{"formula": "rhombohedral GaBP₂", "sg": "R3m", "xc": "WC", "remark": "doubtful: the gap is so narrow that the bands may be inverted", "electron effective mass [mₑ]": 0.31}
{"formula": "SnGeSSe3", "case": "sheet", "xc": "DFT-PBEsol", "lowest optical-branch frequency at the BZ center (negative for an imaginary mode) [cm⁻¹]": 69.56}